DFT results

Mo in Im-3m, free-standing 1.12 nm thick (110) film, 5 atomic layers, with 7.1 H atoms/nm² adsorbed in an ordered layer on the top face, 300 K, current along [001] by RPBE on rescaled r2SCAN geometries (remark: not checked against measurements) => ballistic conductance per unit width 16.5 G₀/nm, ballistic electrical conductance divided by cross-section area 1.14 ×10¹⁵ S/m², ballistic conductance per unit area relative to bulk 0.914, ratio of electrical conductivity to that of the bulk for a common constant relaxation time 0.666, ballistic conductance ratio G/G_clean (same crystallographic direction) 0.834
Ir in Fm-3m, No. 225, free-standing 0.77 nm thick (100) film, at 300 K, for charge transport in the [001] direction in a slab of 4 atomic planes by DFT-r2SCAN (remark: not checked against measurements) => ballistic conductance per unit width 22.2 G₀/nm, ballistic electrical conductance divided by cross-section area 2.23 ×10¹⁵ S/m², ballistic conductance per unit area relative to bulk 1.10, ratio of electrical conductivity to that of the bulk for a common constant relaxation time 0.769
CoSi2 in Fm-3m, free-standing 1.84 nm thick (111) film, 18 atomic layers, both faces Si-terminated and cut 0.77 Å above the next Co layer, with 8.2 N atoms/nm² adsorbed in an ordered layer on the top face, 300 K, current along [1-21] by PBEsol on rescaled r2SCAN geometries (remark: not checked against measurements) => ballistic conductance per unit width 15.5 G₀/nm, ballistic electrical conductance divided by cross-section area 0.652 ×10¹⁵ S/m², ballistic conductance per unit area relative to bulk 0.796, ratio of electrical conductivity to that of the bulk for a common constant relaxation time 0.616, ballistic conductance ratio G/G_clean (same crystallographic direction) 0.803
Rh in Fm-3m, No. 225, free-standing 0.66 nm thick (111) film, 3-atomic-layer slab, ordered Cl adsorption on the top side at a coverage of 8 × 10¹⁴ atoms/cm², conduction along [1-21] at 300 K by DFT-r2SCAN (remark: not checked against measurements; the adsorbed atoms are so close that they probably repel and overlap) => ballistic conductance per unit width 13.8 G₀/nm, ballistic electrical conductance divided by cross-section area 1.63 ×10¹⁵ S/m², ballistic conductance per unit area relative to bulk 0.705, ratio of electrical conductivity to that of the bulk for a common constant relaxation time 0.477, ballistic conductance ratio G/G_clean (same crystallographic direction) 0.806
Nb in Im-3m, No. 229, free-standing 3.05 nm thick (110) film, at 300 K, for charge transport in the [1-1-1] direction in a slab of 13 atomic planes by DFT-r2SCAN (remark: not checked against measurements) => ballistic conductance per unit width 58.3 G₀/nm, ballistic electrical conductance divided by cross-section area 1.48 ×10¹⁵ S/m², ballistic conductance per unit area relative to bulk 0.801, ratio of electrical conductivity to that of the bulk for a common constant relaxation time 0.666
MoP in P-6m2, No. 187, free-standing 1.43 nm thick (0001) film, 9 atomic layers, Mo-terminated on both sides, T = 300 K, transport along [1-100] by PBEsol + non-self-consistent spin-orbit coupling on rescaled r2SCAN geometries (remark: not checked against measurements) => conductance per unit width in the ballistic limit (Fermi energy shifted by -0.2 eV) 13.9 G₀/nm, conductance per unit width in the ballistic limit (Fermi energy shifted by -0.1 eV) 12.6 G₀/nm, conductance per unit width in the ballistic limit (Fermi energy shifted by +0.1 eV) 10.7 G₀/nm, conductance per unit width in the ballistic limit (Fermi energy shifted by +0.2 eV) 11.0 G₀/nm
AlRu in Pm-3m, No. 221, free-standing 0.78 nm thick (111) film, 9 atomic layers, Al-terminated on both sides, ordered F adlayer of 6.5 atoms/nm² on the top surface, T = 300 K, transport along [1-21] by PBEsol on rescaled r2SCAN geometries (remark: not checked against measurements) => conductance per unit width in the ballistic limit (Fermi energy shifted by -0.2 eV) 7.37 G₀/nm, conductance per unit width in the ballistic limit (Fermi energy shifted by -0.1 eV) 6.45 G₀/nm, conductance per unit width in the ballistic limit (Fermi energy shifted by +0.1 eV) 6.03 G₀/nm, conductance per unit width in the ballistic limit (Fermi energy shifted by +0.2 eV) 6.09 G₀/nm
Cu in Fm-3m, No. 225, free-standing 0.88 nm thick (110) film, at 300 K, for charge transport in the [001] direction in a slab of 7 atomic planes by DFT-r2SCAN (remark: not checked against measurements) => conductance per unit width in the ballistic limit (Fermi energy shifted by -0.2 eV) 10.6 G₀/nm, conductance per unit width in the ballistic limit (Fermi energy shifted by -0.1 eV) 10.8 G₀/nm, conductance per unit width in the ballistic limit (Fermi energy shifted by +0.1 eV) 11.0 G₀/nm, conductance per unit width in the ballistic limit (Fermi energy shifted by +0.2 eV) 11.1 G₀/nm
Al2Cu in I4/mcm, No. 140, free-standing 2.83 nm thick (110) film, 27-atomic-layer slab, both surfaces Al-terminated, unrelaxed spacing of 0.77 Å to the subsurface Cu layer, T = 300 K, transport along [001] by PBEsol on rescaled r2SCAN geometries (remark: not checked against measurements) => conductance per unit width in the ballistic limit (Fermi energy shifted by -0.2 eV) 35.1 G₀/nm, conductance per unit width in the ballistic limit (Fermi energy shifted by -0.1 eV) 36.3 G₀/nm, conductance per unit width in the ballistic limit (Fermi energy shifted by +0.1 eV) 36.3 G₀/nm, conductance per unit width in the ballistic limit (Fermi energy shifted by +0.2 eV) 35.4 G₀/nm
RuSi in Pm-3m, No. 221, free-standing 1.9 nm thick (100) film, 13 atomic layers, Si-terminated on both sides, T = 300 K, transport along [011] by PBEsol + non-self-consistent spin-orbit coupling on rescaled r2SCAN geometries (remark: not checked against measurements) => conductance per unit width in the ballistic limit (Fermi energy shifted by -0.2 eV) 13.8 G₀/nm, conductance per unit width in the ballistic limit (Fermi energy shifted by -0.1 eV) 15.1 G₀/nm, conductance per unit width in the ballistic limit (Fermi energy shifted by +0.1 eV) 13.9 G₀/nm, conductance per unit width in the ballistic limit (Fermi energy shifted by +0.2 eV) 12.0 G₀/nm
AlNi in Pm-3m, No. 221, free-standing 1.21 nm thick (110) film, 6-atomic-layer slab, ordered O adsorption on the top side at a coverage of 8.6 × 10¹⁴ atoms/cm², conduction along [001] at 300 K by DFT-r2SCAN (remark: not checked against measurements) => ballistic conductance per unit width 11.7 G₀/nm, ballistic electrical conductance divided by cross-section area 0.744 ×10¹⁵ S/m², ballistic conductance per unit area relative to bulk 0.754, ratio of electrical conductivity to that of the bulk for a common constant relaxation time 0.551, ballistic conductance ratio G/G_clean (same crystallographic direction) 0.747
AsNb in I41md, No. 109, free-standing 1.77 nm thick (001) film, asymmetric slab of 12 atomic layers, ordered H adlayer (8.3 atoms/nm²) on the Nb-terminated top surface, 300 K, transport along the higher-conductivity in-plane <100> direction by PBEsol on rescaled r2SCAN geometries (remark: not checked against measurements; functionals differ widely on its moments) => ballistic conductance per unit width 8.19 G₀/nm, ballistic electrical conductance divided by cross-section area 0.362 ×10¹⁵ S/m², ballistic conductance per unit area relative to bulk 6.66, ratio of electrical conductivity to that of the bulk for a common constant relaxation time 4.91, ballistic conductance ratio G/G_clean (same crystallographic direction) 1.07